DFT (r2SCAN) gives the KLi2AsBr6 (11-20) surface (#148) (13.4 Å thin film) (remark: doubtful: it includes the strain energy of another functional's geometry) a surface energy of 0.16 J/m2.
hybrid DFT (HSE06) predicts that the (100) surface of LaIrSn3 (I4mm) (7.1 Å film) (remark: doubtful: it includes the strain energy of another functional's geometry) has a surface energy of 0.89 J/m2.
DFT (PBEsol) gives the BiSb3Te6 (010) surface (#11) (4.3 Å thin film) a surface energy of 0.24 J/m2.
DFT (r2SCAN) predicts that the MgHf4Zn (110) surface (#123) (8.9 Å thin film) has a surface energy of 1.87 J/m2.